Computed values

wurtzite GaN [P6<sub>3</sub>mc], nitrogen–nitrogen defect pair (N<sub>i</sub>–N<sub>i</sub>), charge +1, spin 1/2, about C1 symmetry, nucleus: Ga with 4 N at 1.91 to 1.96 Å, 2.45 Å from the atom with the most spin by PBEsol on HSE06 geometries (remark: the isotropic part lacks core polarization) → isotropic ⁶⁹Ga hyperfine coupling a 51.8 MHz, axial ⁶⁹Ga hyperfine coupling b (A∥ = a + 2b) 3.08 MHz